DFT results

| compound | space group | case | method | remark | result |
|---|---|---|---|---|---|
| rhombohedral Sc4AuAg2In | No. 166 | neutral Va_Au defect, 32-atom cell, from the pure elements | PET-MAD-S 1.6 (machine-learned potential) | - | defect formation enthalpy ΔHf 2.66 eV |
| B7P4AsSb2 | Cm | - | MVS | - | computed largest energy gap near the Fermi level 0.886 eV; computed highest occupied to lowest unoccupied eigenvalue gap 0.886 eV |
| hexagonal Ta2Ni3Zn | No. 194 | Mo_Ta defect, 1 in 12 | r²SCAN | - | a 4.841 Å; c lattice constant 7.679 Å; doped-site bond distance d_avg, averaged over the 16 nearest neighbours 2.826 Å; relative change in volume per atom -0.418 % |
| Co2Ag2Cu | - | (001) film, about 11 Å thick (on the ordered crystal's own axes) | PBEsol | - | a 2.697 Å; cell length b 8.901 Å; average nearest-neighbor distance 2.457 Å; thickness d from the bottommost to the topmost atom 9.854 Å |
| tetragonal Ti2Ga3 | No. 83 | (110) facet, 4.4 Å film | HSE06 | doubtful: it includes the strain energy of another functional's geometry | specific surface energy 2.12 J m⁻² |
| RbLi2F3 | Immm | (100) surface, 7.7 Å film | r²SCAN+SOC | - | conduction band minimum below the vacuum level 0.51 eV |
| tetragonal Ca2TiPt3Si4 | No. 115 | - | r²SCAN | - | N(E) within ~0.4 eV of EF 0.439 states/eV per atom |
| hexagonal PtAs | No. 194 | (10-10) facet, 10.1 Å film | EV93 | - | electron work function 4.35 eV |